Calculated properties

- amorphous InGaZnO4 cooled from the melt at 270 K/ps, O atom (bonded to 2 In and 1 Zn; 3.75 Å from the defect) at interstitial H (charge +1; as a hydroxyl; nearest metals Ga at 2.3 Å, Zn at 2.5 Å, Zn at 2.6 Å, Ga at 2.6 Å and Zn at 2.8 Å): LAK on r2SCAN geometries (remark: such values missed their lab check; a learned potential made the glass; includes a lasting rearrangement of the glass) ¹⁷O C_Q 5.32 MHz